DFT results

bilayer of GaSe-type GaInTe2 (Te-In-Ga-Te from the bottom) on GaSe-type GaInTe2 (Te-Ga-In-Te from the bottom) sliding from AbbA BccB to AbbA CaaC stacking, stacking notation starts at the bottom, capitals mark anions
functional: r2SCAN+rVV10
remark: not checked against measurements; the shear stress is rough
maximum interlayer shear stress: 256 MPa

antiparallel bilayer of GaSe-type AlS on HfS2 sliding from AbC AccA to AbC BaaB stacking, site order bottom to top, uppercase = anion, coherently strained layers
functional: DFT-LDA
remark: not checked against measurements
interlayer shear strength (τ_max) starting from AbC AccA stacking: 415 MPa

bilayer of MoSiGeN4 (N-Ge-N-Mo-N-Si-N from the bottom) on WSi2N4 sliding from AbBcBbA BcCaCcB to AbBcBbA CaAbAaC stacking, site order bottom to top, uppercase = anion, coherently strained layers
functional: DFT-LDA
remark: not checked against measurements
peak interlayer shear stress (out of AbBcBbA BcCaCcB stacking): 537 MPa

0°-aligned MgBr2-on-ZrSe2 heterobilayer shifting laterally from AbC AbC to AbC BcA registry, site order bottom to top, uppercase = anion, coherently strained layers
functional: DFT-LDA
remark: not checked against measurements
ideal interlayer shear strength for sliding from AbC AbC stacking: 353 MPa

bilayer of WSiGeN4 (N-Si-N-W-N-Ge-N from the bottom) sliding from AbBcBbA BcCaCcB to AbBcBbA CaAbAaC stacking, stacking notation starts at the bottom, capitals mark anions
functional: DFT-LDA
remark: not checked against measurements
peak interlayer shear stress (out of AbBcBbA CaAbAaC stacking): 586 MPa